Computed values

Q: What does r²SCAN give for L10 NiPd (P4/mmm)?
A: The log moment slope with log volume is 0.48 and the hydrostatic bulk modulus is 192 GPa.

Task: estimate the r²SCAN result for MnInZrS3 (Cmcm).
Answer: log moment slope with log volume 0.08 and hydrostatic bulk modulus 27.5 GPa

Task: estimate the r²SCAN result for Ni3IrGa4 (I4/mmm).
Answer: log moment slope with log volume 10.5 and hydrostatic bulk modulus 186 GPa

Q: What does r²SCAN give for CaY2Co (C2/m)?
A: The log moment slope with log volume is 1.68 and the hydrostatic bulk modulus is 33.5 GPa.

Task: estimate the r²SCAN result for ScNiPt2 (P4/mmm).
Answer: log moment slope with log volume 1.17 and hydrostatic bulk modulus 197 GPa

Task: estimate the r²SCAN result for Ba8InAl2 (No. 71).
Answer: log moment slope with log volume 4.59 and hydrostatic bulk modulus 14.5 GPa

Q: What does r²SCAN give for Cr5As4 (I4/m)?
A: The log moment slope with log volume is 0.86 and the hydrostatic bulk modulus is 60.5 GPa.

Q: What does r²SCAN give for Y4NiRu3 (No. 139)?
A: The log moment slope with log volume is 4.35 and the hydrostatic bulk modulus is 109 GPa.

Q: What does r²SCAN give for CoAuSnSe3 (Cmcm)?
A: The log moment slope with log volume is 0.22 and the hydrostatic bulk modulus is 55.9 GPa.

Task: estimate the r²SCAN result for TiCo4In (No. 216).
Answer: log moment slope with log volume 1.25 and hydrostatic bulk modulus 151 GPa

Task: estimate the r²SCAN result for Co2NiPt9 (No. 123).
Answer: log moment slope with log volume 0.76 and hydrostatic bulk modulus 245 GPa

Task: estimate the r²SCAN result for V4Fe3Ru2 (No. 164).
Answer: log moment slope with log volume 2.47 and hydrostatic bulk modulus 198 GPa

Task: estimate the r²SCAN result for Mg2CrPd9 (P4/mmm).
Answer: log moment slope with log volume 0.53 and hydrostatic bulk modulus 151 GPa

Q: What does r²SCAN give for Nb6VAu (No. 65)?
A: The log moment slope with log volume is 8.60 and the hydrostatic bulk modulus is 176 GPa.

Q: What does r²SCAN give for Y4PdIn (F-43m)?
A: The log moment slope with log volume is 4.92 and the hydrostatic bulk modulus is 61.0 GPa.

Q: What does r²SCAN give for FeNi2 (No. 141)?
A: The log moment slope with log volume is 0.70 and the hydrostatic bulk modulus is 196 GPa.

Task: estimate the r²SCAN result for CrIr2Zn2 (No. 139).
Answer: log moment slope with log volume 1.00 and hydrostatic bulk modulus 193 GPa

Task: estimate the r²SCAN result for gadolinium disilicide (No. 141).
Answer: log moment slope with log volume 0.02 and hydrostatic bulk modulus 87.5 GPa

Q: What does r²SCAN give for DyFe4Si2 (Pnnm) (remark: 4f moments left out)?
A: The log moment slope with log volume is 0.87 and the hydrostatic bulk modulus is 134 GPa.

Task: estimate the r²SCAN result for Zr4CoGe (No. 124).
Answer: log moment slope with log volume 1.94 and hydrostatic bulk modulus 121 GPa

Q: What does r²SCAN give for LuMnSi (No. 62)?
A: The log moment slope with log volume is 0.78 and the hydrostatic bulk modulus is 91.3 GPa.

Task: estimate the r²SCAN result for BaCaMg (No. 74).
Answer: log moment slope with log volume -0.02 and hydrostatic bulk modulus 16.3 GPa

Q: What does r²SCAN give for Co6ZnP4 (No. 187)?
A: The log moment slope with log volume is 3.03 and the hydrostatic bulk modulus is 218 GPa.

Q: What does r²SCAN give for Mg2CoRuGe2 (No. 72)?
A: The log moment slope with log volume is 5.62 and the hydrostatic bulk modulus is 99.4 GPa.